First-principles data

| crystal | symmetry | theory | ρ_calc [g/cc] | formation energy with respect to competing phases [meV atom⁻¹] | cohesive energy of the solid [eV/atom] | electronic DOS g(E_F) [per eV per atom] |
|---|---|---|---|---|---|---|
| trigonal B8 Br1 N3 Sc8 | P3m1, No. 156 | r²SCAN | 4.14 | 53 | 6.16 | 0.25 |
| Ra2BaLaPd4 | Pmm2 | r²SCAN | 7.72 | 71 | 3.71 | 0.54 |